Computed values

compound	theory	remark	result
P2_1/c La2Si2O7(001)/Pnma BaCu2Se2(100) interface	r²SCAN+rVV10	-	work of separation 0.874 J/m²; shortest distance across 1.88 Å; interface dipole -0.426 eV
Pm-3m HoMg(100)/C2/m TaTe2(20-1) interface	r²SCAN+rVV10	-	work of separation 1.93 J/m²; shortest distance across 2.97 Å; contact potential -1.91 eV
Pm-3m Ni3Si(100)/Fm-3m CaO(100) interface	r²SCAN+rVV10	this method failed a lab check: work of separation	work of separation 1.33 J/m²
R-3m Pt3Te4(0001)/Fm-3m YSe(100) interface	r²SCAN+rVV10	-	work of separation 1.19 J/m²; shortest distance across 3.05 Å; contact potential 2.02 eV